Computed values

orthorhombic CuHgInTe3 (#20), temperature: 300 by r²SCAN (remark: without scattering by electrons) -> maximum directional lattice thermal conductivity at 300 K from the Boltzmann transport equation with r2SCAN 1.84 W/m·K, directionally averaged lattice thermal conductivity κ_l at 300 K for a monoisotopic composition (Peierls–Boltzmann equation, r2SCAN) 1.54 W/m·K, r2SCAN phonon thermal conductivity in the a direction at 300 K from Boltzmann transport theory 1.03 W/m·K, b-axis lattice thermal conductivity at 300 K from the Boltzmann transport equation with r2SCAN 1.73 W/m·K, κ_L along c at 300 K (r2SCAN-BTE) 1.84 W/m·K
tetragonal TlYTe4 (#125), (001) facet by r²SCAN (remark: may be polar) -> γ_surf 0.33 J/m2
Si2BP (I-42d) by HSE06 with spin-orbit coupling where it matters, at 300 K -> density of states effective mass for electrons m_de with the HSE06 hybrid functional 0.59 mₑ
cubic Y6In2C (#225) by r²SCAN -> average volume per atom 26.2 Å3/atom
Ca5V3O13 (P63/m) by r²SCAN -> site magnetic moment (max.) 0.88 μB, J_s 0.00 T, energy of the lowest non-ferromagnetic order relative to the ferromagnetic state -11 meV per magnetic atom
tetragonal bismuth(III) oxychloride (#129) by r²SCAN -> e-ph coupling parameter for 0.05 excess electrons per atom using the r²SCAN functional 0.31, ω_log (r2SCAN, electron doping of 0.05 e/atom) 23.5 meV, anisotropic T_c at a doping of 0.05 electrons per atom (r2SCAN) 0.2 K, r2SCAN-calculated critical temperature for superconductivity at an electron doping level of 0.05 per atom 0.1 K
hexagonal BaPtO3 (barium platinate) (#186) by r²SCAN -> ρ_calc 8.07 g/cm³, energy relative to competing phases 23 meV per atom, E_coh 4.96 eV per atom
tetragonal Cu2InBSe4 (#82), (102) facet by r²SCAN -> γ_surf 0.38 J/m2
orthorhombic WMoB (#69), (111) facet by PBEsol -> work function 4.30 eV
Ti5MnSb2 (I4/mcm), (110) surface by r²SCAN -> γ_surf 1.20 J/m2
orthorhombic Tb3GaO6 (#36) by r²SCAN -> ρ_calc 7.95 g/cm³, energy relative to competing phases -6 meV per atom
trigonal CaAs2O6 (#162) by a thermal average over PBEsol's bands (fitted to HSE06's) -> electron conductivity effective mass (HSE06) 0.478 mₑ